DFT results

rMS-RPBEl predicts that a neutral vacancy on the Ni sublattice (V(Ni)) in Ni2AuIn (P4/mmm) (relative to the pure elements, supercell of 32 atoms) (remark: doubtful: it includes the strain energy of another functional's geometry) has a ΔE_f of 0.4 eV.

MACE-MPA-0 (machine-learned potential) predicts that a neutral Zn-on-Cd antisite (Zn(Cd)) (site 2 of 2) in ordered Mg0.25Cd0.5Zn0.25S (I-4) (relative to the pure elements, supercell of 32 atoms) has a ΔE_f of -0.2 eV.

LDA predicts that a neutral vacancy on the As sublattice (V(As)) (site 1 of 3) in GaAl6P4As3 (R3m) (relative to the pure elements, supercell of 42 atoms) (remark: doubtful: it includes the strain energy of another functional's geometry) has a ΔE_f of 4.1 eV.

HSE06 predicts that a neutral Cr vacancy in ScCrO3 (Pnma) (40-atom cell, from the pure elements) (remark: not the ground state; doubtful: it includes the strain energy of another functional's geometry) has a ΔE_f of 7.8 eV.